Simulation summary

compound  case  functional  remark  ¹⁷O isotropic hyperfine coupling constant [MHz]  oxygen-17 principal hyperfine parameter A of smallest magnitude [MHz]  intermediate-magnitude principal value of the ¹⁷O hyperfine tensor [MHz]  oxygen-17 principal hyperfine parameter A of largest magnitude [MHz]
InGaZnO4 (amorphous)  O atom (neighbours Ga at 1.83 Å (which has 4 O), Ga at 1.88 Å (4 O), Zn at 1.97 Å (4 O); 2.42 Å from the defect) at interstitial H (charge 0; as H on metal; nearest metals Zn at 1.7 Å, Zn at 2.7 Å, Zn at 2.8 Å, Ga at 2.9 Å and Zn at 3.0 Å)  LAK on r2SCAN geometries  a learned potential made the glass; this form is never the stable one in HSE06  -72.0  -57.0  -58.0  -102